DFT results

Task: estimate the r2SCAN+rVV10 result for the (01-12) surface of PtRuP8F24 in R3m, no. 160.
Answer: surface energy 0.07 J/m2

Task: estimate the DFT-r2SCAN result for La4GeN2 in Cmcm, no. 63.
Answer: bulk modulus 77 GPa

Q: What does DFT-HSE06 give for CuSc5Hf2Ta8O32 in C2, no. 5?
A: The volume is 11.7 Å³/atom.

Task: estimate the r2SCAN+rVV10 result for Cs5Y6CuSe12 in P21/m.
Answer: elongation of the equilibrium shape 1.11, flatness of the equilibrium shape 1.65, share of the equilibrium shape on its main form of face 44 %, mean surface energy of the equilibrium shape 0.49 J/m², formation energy of a 5 nm particle -1.805 eV per atom and sphericity of the equilibrium shape 0.85

Q: What does r2SCAN+U give for V3(PO4)2 in P4_332, no. 212?
A: The largest atomic moment is 2.19 μB, the magnetisation is 0.00 T and the lead of parallel spins over the best other order is -199 meV per magnetic atom.

Q: What does DFT-r2SCAN give for the (11-2) surface of Ni8GeSi7 in P-1 (no spin)?
A: The surface energy is 1.83 J/m2.

Q: What does r2SCAN+rVV10 give for CsScO(CN2) in P4/nmm, no. 129?
A: The net moment is 0.00 μB/atom.

Q: What does r2SCAN+rVV10 give for CsTa8Te12 in P-1, no. 2?
A: The shear modulus is 18 GPa and the Young's modulus is 45 GPa.